First-principles data

Compound  Symmetry  Case  Functional  Result
Ag₄In₃  I4/mmm  -  MACE-MPA-0 (machine-learned potential)  formation enthalpy -0.02 eV/atom
CdMoF₆  R3̄  -1.6% biaxial strain in the (0001) plane  DFT-PBEsol  largest on-site spin moment 1.224 Bohr magnetons
magnesium indium sulfide  P6₃mc  -  rev-vdW-DF2  formation enthalpy -0.86 eV/atom
C₄H₇I₂NTe₂  Cc  -  DFT-HSE06  shortest I–neighbor distance in the first coordination shell 2.773 Å; maximum first-shell bond length around iodine 3.558 Å
ZrNbAl₆  Amm2  -  DFT-r2SCAN  volume 16.4 Å³/atom
NaLaZr₂O₆  R3  -2.25% uniaxial strain along [1-100]  DFT-PBEsol  theoretical band gap 3.91 eV
Al₅PAs₄  R3̄m  +3.6% uniaxial strain along [0001], other dimensions held  MVS  theoretical band gap 0.00 eV
CsTlCu2I4  I222  -  DD-RSH-CAM  theoretical lowest direct bandgap 4.863 eV
Sc₂Cu₂Al  P4/mbm  -  PET-MAD-S 1.6 (machine-learned potential)  G_H 30.67 GPa; Hill Young's modulus E_H 81.50 GPa; c11 116.3 GPa; c12 58.28 GPa; c13 69.05 GPa; c33 91.04 GPa
CaPb₂Te₃  P3̄m1  -  DFT-HSE06  theoretical lowest direct bandgap 1.643 eV; G_H 24.69 GPa; Hill Young's modulus E_H 61.75 GPa; c11 71.91 GPa; c12 20.36 GPa; c13 31.05 GPa
Pt₇Ni  Fm3̄m  -3% uniaxial strain along [111], other dimensions held  HSEsol  magnetic moment 0.44 Bohr magnetons per atom
Cd₃Mg₂STe₄  Cm  -  DFT-PBEsol  G_H 13.57 GPa; Hill Young's modulus E_H 36.74 GPa; Poisson's ratio (Hill) 0.354; longitudinal sound velocity v_l (polycrystalline) 3.504 km/s; transverse wave speed c_T in a polycrystalline solid 1.667 km/s
KNa₂YCl₆  R3  -  DFT-PBEsol  G_H 7.14 GPa; Hill Young's modulus E_H 19.08 GPa; c11 29.48 GPa; c12 17.02 GPa; c13 14.22 GPa
In₂Al₂STe₃  P3m1  +2% biaxial strain in the (0001) plane  rev-vdW-DF2  E(ε) − E(0) 5.483 meV per atom; average of the two in-plane principal stresses (tension taken as positive) 1.370 GPa
Cd₄Hg₂SeTe₅  Cm  at 3 GPa  DFT-PBEsol  volume 31.4 Å³/atom
Sc₂BiSe  Pmmn  -  PET-MAD-S 1.6 (machine-learned potential)  bulk modulus K 66 GPa